Computed values

Sc2HfIr2 (P-3m1), +2.25% uniaxial strain along [11-20]
functional: r2SCAN meta-GGA
remark: without LO-TO splitting
highest zone-center phonon: 258 cm-1

CuRuY (Imma, orthorhombic), under biaxial strain of -1% in the (001) plane
functional: DFT (PBEsol)
lowest optical phonon at the zone centre (negative if imaginary): 122.3 cm⁻¹